Simulation summary

Task: estimate the r²SCAN+rVV10 result for AsH₃ on α-cristobalite SiO₂(101) with 4.9 Si-CH₃/nm² (adsorbed without dissociation, 0.61/nm²).
Answer: minimum nonbonded H(ads)···O(surf) distance 2.59 Å and maximum change in As–H bond length upon adsorption 0.002 Å

Task: estimate the r²SCAN+rVV10 result for atomic H adsorbed on hydroxylated α-Al2O3(0001), with 15.3 bridging OH per nm² (coverage 0.73 per nm²).
Answer: minimum nonbonded H(ads)···O(surf) distance 1.98 Å